First-principles data

| compound | space group | system | method | remark | result |
|---|---|---|---|---|---|
| amorphous SiO2 surface with OH at an areal density of 4.1 nm⁻² | - | Cl atom (in Cl4Si2; bonded to Si; one of 4 alike) of the adsorbed product of the step O-H* + O-Si(SiCl3)Cl2* → (O)2Si(SiCl3)Cl* + HCl (earlier: Si2Cl6 binds at O-H and loses Cl as HCl; SiCl3 = trichlorosilyl), surface coverage 0.69 nm⁻² | HSE06 ΔSCF on r2SCAN+rVV10 geometries | its lab check passed, but had no case like this; one small patch, and a learned potential made the glass; the surface is metastable, as it has a lower form; the product may have lower forms | Cl 2p3/2 core-level binding energy (CLBE, from the surface's pre-adsorption vacuum level, aligned to one measured peak) 205.75 eV |
| InGaZnO4 | P2/m | Sn on Ga's site next to interstitial H, with its cations ordered, net spin 1 μB at charge +1 and 0 μB at charge 0, in a metastable form at charge +1 | HISS | one charge is never the lowest (negative U); the pair isn't bound at some charges; such values missed their lab check | vertical transition energy for radiative electron capture, initial charge state +1 0.27 eV; vertical absorption energy for exciting an electron from the defect at charge 0 to the conduction band 3.65 eV; vertical optical emission energy, defect to valence band, charge 0 before capture 0.39 eV; vertical optical transition energy for hole ionization at q = +1 3.77 eV |